Within RPBE//rev-vdW-DF2, the reaction Co(iPr-amd)2(g) + 12 Zn(C2H5)2(g) → Co(s) + 12 Zn(g) + 30 C2H4(g) + 4 HCN(g) + 15 H2(g) (iPr-amd: N,N'-diisopropylacetamidinate) (remark: this method missed its lab check, putting depositions too far uphill) is found to have a reaction energy from total electronic energies of 30.62 eV, a free energy change of the reaction at 200 °C, 1 bar of each gas of -4.56 eV, a free energy change of the reaction at 300 °C, 1 bar of each gas of -10.87 eV and a free energy change of the reaction at 400 °C, 1 bar of each gas of -17.16 eV.
Within optB88-vdW//rev-vdW-DF2, the reaction Ni(Me-amd)2(g) + 2 HCHO(g) → Ni(s) + 2 C2H2(g) + 4 HCN(g) + 2 CO(g) + 7 H2(g) (Me-amd: N,N'-dimethylacetamidinate) (remark: this method missed its lab check, putting depositions too far uphill) is found to have a reaction energy from total electronic energies of 11.77 eV, a free energy change of the reaction at 200 °C, 1 bar of each gas of 1.97 eV, a free energy change of the reaction at 300 °C, 1 bar of each gas of 0.32 eV and a free energy change of the reaction at 400 °C, 1 bar of each gas of -1.35 eV.
Within r2SCAN+rVV10//rev-vdW-DF2, the reaction NiCp(NO)(g) + 2 SiH3CH3(g) → NiSi2(s) + 3/4 CpH(g) + 5/8 C2H2(g) + HCN(g) + CO(g) + 41/8 H2(g) (remark: this method missed its lab check, putting depositions too far uphill) is found to have a reaction energy from total electronic energies of 2.45 eV, a free energy change of the reaction at 200 °C, 1 bar of each gas of -1.46 eV, a free energy change of the reaction at 300 °C, 1 bar of each gas of -2.14 eV and a free energy change of the reaction at 400 °C, 1 bar of each gas of -2.83 eV.
Within r2SCAN+rVV10//rev-vdW-DF2, the reaction MoCp2Cl2(g) + 10/3 N2O(g) → Mo(s) + 4/3 CpH(g) + 10/3 CO(g) + 10/3 N2(g) + 2 HCl(g) (remark: this method missed its lab check, putting depositions too far uphill) is found to have a reaction energy from total electronic energies of -2.57 eV, a free energy change of the reaction at 200 °C, 1 bar of each gas of -7.50 eV, a free energy change of the reaction at 300 °C, 1 bar of each gas of -8.41 eV and a free energy change of the reaction at 400 °C, 1 bar of each gas of -9.31 eV.
Within optB88-vdW//rev-vdW-DF2, the reaction Ru(dmpd)2(g) + 7/9 O3(g) → Ru(s) + 11/6 Hdmpd(g) + 7/6 CO2(g) (Hdmpd: 2,4-dimethyl-1,3-pentadiene, dmpd: 2,4-dimethylpentadienyl) (remark: this method missed its lab check, putting depositions too far uphill) is found to have a reaction energy from total electronic energies of -6.75 eV, a free energy change of the reaction at 200 °C, 1 bar of each gas of -8.00 eV, a free energy change of the reaction at 300 °C, 1 bar of each gas of -8.26 eV and a free energy change of the reaction at 400 °C, 1 bar of each gas of -8.52 eV.
Within rev-vdW-DF2, the reaction MoO2Br2(g) + 2 (CH3)2NNH2(g) → MoN(s) + Br2(g) + 2 HCN(g) + 2 CO(g) + 7 H2(g) + 1/2 N2(g) (remark: this method missed its lab check, putting depositions too far uphill) is found to have a reaction energy from total electronic energies of 7.20 eV, a free energy change of the reaction at 200 °C, 1 bar of each gas of -0.50 eV, a free energy change of the reaction at 300 °C, 1 bar of each gas of -1.75 eV and a free energy change of the reaction at 400 °C, 1 bar of each gas of -3.01 eV.
Within r2SCAN+rVV10//rev-vdW-DF2, MoSi₂(s) formation via MoI₄(g) + 2 SiH₄(g) → MoSi₂(s) + 4 H₂(g) + 2 I2(g) (remark: this method missed its lab check, putting depositions too far uphill) is found to have a reaction energy from total electronic energies of -0.30 eV, a free energy change of the reaction at 200 °C, 1 bar of each gas of -1.78 eV, a free energy change of the reaction at 300 °C, 1 bar of each gas of -2.06 eV and a free energy change of the reaction at 400 °C, 1 bar of each gas of -2.34 eV.
Within optB88-vdW//rev-vdW-DF2, the reaction RuCl4(g) + 7/6 Al(CH3)3(g) → RuAl(s) + 1/6 AlCl3(g) + 7/2 CH3Cl(g) (remark: this method missed its lab check, putting depositions too far uphill) is found to have a reaction energy from total electronic energies of -2.72 eV, a free energy change of the reaction at 200 °C, 1 bar of each gas of -3.16 eV, a free energy change of the reaction at 300 °C, 1 bar of each gas of -3.26 eV and a free energy change of the reaction at 400 °C, 1 bar of each gas of -3.36 eV.